Calculated properties

MgLa3Al2 [P4/mmm], Zn substituting for Al, 1 in 8 / r²SCAN / energy of substitution 0.05 eV
TiMnPd6Zn8 [I4/mmm, no. 139] / r²SCAN (remark: doubtful) / D_calc 9.211 g/cm3 / mean NN distance 2.632 Å / unit-cell parameter a 4.329 Å / cell parameter along the c axis 24.32 Å / average distance between Mn and its 14 nearest neighbours 2.860 Å / average distance between Ti and its 14 nearest neighbours 2.860 Å
ZnSe [Pmmn] / r²SCAN / formation energy from the elements -0.75 eV/atom [experiment: ZnSe (F-43m): formation enthalpy = -159.1 kJ/mol (298 K)]
CdZn2S3 [Imm2, no. 44] / r²SCAN / calculated largest Eg near the Fermi energy 2.135 eV / calculated gap between the highest occupied and lowest unoccupied levels 2.135 eV
Cu2ZnSiSSe3 [Cm, no. 8] / GGA-PBEsol / cell volume per atom 19.9 Å³/atom
W2P3 [C2/m, no. 12] / PET-OMAD-S (machine-learned potential) / wavenumber of the lowest-lying optical phonon at the Brillouin zone centre (negative if imaginary) 103.1 cm⁻¹
NbPd2, (110) film, about 9 Å thick, with Hf for the outermost Nb / GGA-PBEsol / workfunction 4.38 eV
Li4IrO5 [I4/m, no. 87], F-for-O substitution (next to 1 Ir and 5 Li), 20% F / r2SCAN+D3(BJ)-ATM (remark: doubtful: the average over energy may be far from the value at the Fermi level itself, and can even change the other way) / DOS within ~0.4 eV of EF 0.465 states/eV per atom
chalcopyrite CuAlS2 [I-42d], Sb substituting for Al, 1 in 8 / revM06 / calculated largest Eg near the Fermi energy 3.255 eV / calculated gap between the highest occupied and lowest unoccupied levels 3.255 eV [experiment: undoped CuAlS2 (chalcopyrite, I-42d): band gap = 3.5 eV (direct)]
Hf2CuZn6 [P-3m1] / PET-OMat-S (machine-learned potential) / formation energy from the elements -0.14 eV/atom
Nb2Pt2SeS3Te4, sheet / r²SCAN (remark: doubtful) / workfunction 4.57 eV
Sc5RhAu4 [P4/mmm, no. 123], (110) facet, 7.0 Å film / r2SCAN+SOC / calculated electronic band gap 0.00 eV
Mn3WO6 [R3, no. 146], Au-for-Mn substitution (site 2 of 3), 1 in 12 / HSE (remark: doubtful) / calculated largest Eg near the Fermi energy 1.959 eV
Zr3Ti3NbN7 [Cm, no. 8] / r²SCAN / unit-cell parameter a 10.36 Å / lattice parameter b 3.129 Å / cell parameter along the c axis 9.380 Å
Ba2MgS2I2 [I4/mmm, no. 139], (100) facet, 12.4 Å film / WC / ionization energy 4.10 eV
A15 Ta3Sn, Ni-for-Sn substitution, 1 in 8 / r²SCAN / unit-cell parameter a 5.269 Å / average distance from the dopant site to its 12 nearest neighbors 2.878 Å / volumetric strain based on volume per atom -1.357 %